Calculated properties

According to PBEsol, the band of the bend of OH bonded to two Hf (the 6th highest in wavenumber of 7 such; 2 modes per cell) at the reacting site before the step O-H* + O-Hf(OH)3* → (O)2Hf(OH)2* + H2O (earlier: HfCl4 binds at O-H and loses Cl as HCl, then H2O replaces the grafted group's Cl with OH, releasing HCl (three times)) on hydroxylated (-111)-oriented monoclinic HfO2 surface with 2.3 × 10¹⁴ terminal and 2.3 × 10¹⁴ bridging OH per cm² (1.3 nm² cell) (remark: not checked against measurements) has an IR band intensity per simulation cell (electric field along the surface normal) of 59 km/mol.